O_i near the interfaces of ZrO2 with a SiO2 interlayer on Si(001), 2.4 Å into the amorphous SiO2 from interface 3, the second interface of SiO2 with ZrO2, bonded to 2 Si at charge 0, bonded to 2 Si at charge -2
functional: HSE06
remark: one site in one model; one charge is only metastable; the defect moves or rebonds away from this site; not converged with the cell's size; this method missed its lab check; includes rebonding
mass-weighted distortion ΔQ (0/-2): 16.5 amu^½ Å